compound & symmetry & system & method & remark & result \\
\hline
single Sn atom inserted into an organosilicate glass network (SiCOH) with a 2:3 ratio of methyl groups to Si atoms & - & midgap Fermi level & HSE06 on r2SCAN geometries & not checked against measurements; the glass is a bond-switching model; a higher charge may be more stable; no lower charge was tried & equilibrium charge state 0.00 e \\
an extra Li atom in hydrogenated amorphous silicon nitride (SiN:H) with 20% H & - & Fermi level at mid-gap & DFT-r2SCAN & not checked against measurements; the glass is a bond-switching model & equilibrium charge state 1 e \\
an extra Al atom in amorphous SiO2 of low density & - & Fermi level at mid-gap & DFT-r2SCAN & not checked against measurements; the glass is a bond-switching model; a higher charge may be more stable & equilibrium charge state 1 e \\
added Ru atom in a-Al3O3N & - & midgap Fermi level & r2SCAN+rVV10 on r2SCAN geometries & not checked against measurements; a learned potential made the glass & equilibrium charge state 1 e \\
an extra Li atom in amorphous Si3N4 & - & Fermi level at mid-gap & DD-PBE0 on r2SCAN geometries & not checked against measurements; a learned potential made the glass; the guest binds to a flaw of the glass in some cells & equilibrium charge state 1 e \\
gallium nitride (GaN) & P6_3mc, no. 186 & Se_N at the perfect basal screw dislocation, Burgers vector 1/3⟨11-20⟩, line along ⟨11-20⟩, core structure: shuffle set, in the middle of a six-membered ring, one defect per 12.7 Å of line & HSE06 on r2SCAN geometries & not checked against measurements & thermodynamically stable defect charge state at the core, midgap Fermi level 1 e; thermodynamically stable defect charge state in bulk, midgap Fermi level 1 e \\
added Li atom in a-CaMgSi2O6 & - & midgap Fermi level & PBEsol on r2SCAN geometries & not checked against measurements; a learned potential made the glass & equilibrium charge state 1 e \\
single Mg atom inserted into an organosilicate glass network (SiCOH) with a 2:3 ratio of methyl groups to Si atoms & - & midgap Fermi level & DD-PBE0 on r2SCAN geometries & not checked against measurements; the glass is a bond-switching model & equilibrium charge state 2 e \\
extra La atom in OSG (SiCOH) in which one quarter of the bridges are CH2 & - & midgap Fermi level & PBEsol on r2SCAN geometries & not checked against measurements; the glass is a bond-switching model & equilibrium charge state 1 e \\
Si & Fd-3m & Ga on Si's site at the Lomer edge dislocation, Burgers vector 1/2⟨110⟩, line along ⟨110⟩, glide plane (001), core structure: 5/7 ring, one defect per 15.4 Å of line & HSE06 on r2SCAN geometries & not checked against measurements; the crystal between the cell's cores is strongly sheared & thermodynamically stable defect charge state at the core, midgap Fermi level -1 e; thermodynamically stable defect charge state in bulk, midgap Fermi level -1 e \\
an extra Mg atom in amorphous Zr2Al2O7 & - & Fermi level at mid-gap & r2SCAN+rVV10 on r2SCAN geometries & not checked against measurements; a learned potential made the glass & equilibrium charge state 2 e \\
added Na atom in a-ZnSnO3 & - & midgap Fermi level & HSE06 on r2SCAN geometries & not checked against measurements; a learned potential made the glass & equilibrium charge state 1 e \\